Calculated properties

unsupported (011) nanosheet comprising 8 cationic layers of orthorhombic Pca21-ZrO2, polar axis c, with 2 × (O replaced by 2 F) on each face per 38 Å² cell by one-shot HSE06 on r²SCAN+rVV10 orbitals and geometries (remark: not checked against measurements; the bare film is only metastable; it may have no barrier to the lower form; only metastable) → change in ionisation energy from the bare film (from the bulk band edge, mean of both faces) 3.34 eV
a free-standing (101) film of 3 cation layers cut from tetragonal (P42/nmc) Hf0.5Zr0.5O2, indexed on a 3.6 × 3.6 × 5.2 Å cell, Hf and Zr in alternate planes, with 4 H2O taken up on each face per 45 Å² cell by r²SCAN+rVV10 (remark: not checked against measurements; the bare film is only metastable; it may have no barrier to the lower form; sensitive to the arrangement of H; only metastable) → change in ionisation energy from the bare film (from the bulk band edge, mean of both faces) -1.81 eV